Computed values

HSE06 run on InAl4As2Sb3 (Cm) finished: volume per atom = 27.5 A^3/atom
PBEsol run on CaAlGa₃O₇ (P1, no. 1), +2% [010] uniaxial strain (remark: doubtful: the cell isn't fully relaxed) finished: volume per atom = 13.3 A^3/atom